First-principles data

cubic Ti-Nb-Ru compound TiNbRu2 (Fm-3m) / linear response in PBEsol / λe-ph 1.44